At the r²SCAN level, Ge-doped orthorhombic Pbcn Hf0.5Zr0.5O2 with 3.12% of cation sites doped (0 GPa, Zr16Hf15GeO64 quasirandom supercell, single configuration) (remark: not checked against measurements) shows a shortest edge of the pseudocubic cell of 4.935 Å, a middle edge of the pseudocubic cell of 5.210 Å and a longest edge of the pseudocubic cell of 5.710 Å.
According to r²SCAN, Ga-doped tetragonal (P42/nmc) Hf0.5Zr0.5O2 with Ga on 18.8% of cation sites and compensating vacancies on 4.69% of O sites (0 GPa, Hf13Zr13Ga6O61 quasirandom supercell, single configuration) (remark: not checked against measurements; the tetragonal cell is distorted, and is tetragonal only on average) has a shortest edge of the pseudocubic cell of 5.039 Å, a middle edge of the pseudocubic cell of 5.084 Å and a longest edge of the pseudocubic cell of 5.191 Å.
According to PBEsol, the antipolar Pbca phase of Hf0.5Zr0.5O2 with Ga substituted on 6.25% of the cation sites and 1.56% of the O sites vacant for charge compensation (epitaxial constraint: polar phase (001), biaxial strain -3%, orientation of lowest energy for this phase, 1 SQS, Hf15Zr15Ga2O63) (remark: not checked against measurements) has a shortest edge of the pseudocubic cell of 4.872 Å, a middle edge of the pseudocubic cell of 5.078 Å and a longest edge of the pseudocubic cell of 5.261 Å.
According to r2SCAN+rVV10, Pb-doped tetragonal (P42/nmc) ZrO2 with Pb on 9.38% of cation sites and compensating vacancies on 4.69% of O sites (0 GPa, Zr29Pb3O61 quasirandom supercell, single configuration) (remark: not checked against measurements; the tetragonal cell is distorted, and is tetragonal only on average) has a shortest edge of the pseudocubic cell of 5.133 Å, a middle edge of the pseudocubic cell of 5.135 Å and a longest edge of the pseudocubic cell of 5.198 Å.
According to LDA, Tb-doped tetragonal (P42/nmc) Hf0.5Zr0.5O2 with Tb on 12.5% of cation sites and compensating vacancies on 3.12% of O sites (0 GPa, Hf14Zr14Tb4O62 quasirandom supercell, single configuration) (remark: not checked against measurements; the tetragonal cell is distorted, and is tetragonal only on average; nearer to cubic than to tetragonal) has a shortest edge of the pseudocubic cell of 5.070 Å, a middle edge of the pseudocubic cell of 5.078 Å and a longest edge of the pseudocubic cell of 5.080 Å.
According to r2SCAN+rVV10, the non-polar Pbcn phase of HfO2 with 3.12% of the cations replaced by Ca and 1.56% of the O sites vacant for charge compensation (epitaxial constraint: polar phase (001), biaxial strain -2%, orientation of lowest energy for this phase, 1 SQS, Hf31CaO63) (remark: not checked against measurements) has a shortest edge of the pseudocubic cell of 4.921 Å, a middle edge of the pseudocubic cell of 5.131 Å and a longest edge of the pseudocubic cell of 5.698 Å.
According to LDA, oxygen-deficient antipolar Pbca ZrO2 with cation fractions of 12.5% Gd and 6.25% Ge compensated by vacancies at 3.12% of the oxygen positions (0 GPa, Zr26Gd4Ge2O62 quasirandom supercell, single configuration) (remark: not checked against measurements) has a shortest edge of the pseudocubic cell of 5.054 Å, a middle edge of the pseudocubic cell of 5.085 Å and a longest edge of the pseudocubic cell of 5.177 Å.
At the PBEsol level, the antipolar Pbca phase of ZrO2 with B substituted on 12.5% of the cation sites and 3.12% of the O sites vacant for charge compensation (0 GPa, Zr28B4O62 quasirandom supercell, single configuration) (remark: not checked against measurements) shows a shortest edge of the pseudocubic cell of 5.030 Å, a middle edge of the pseudocubic cell of 5.103 Å and a longest edge of the pseudocubic cell of 5.213 Å.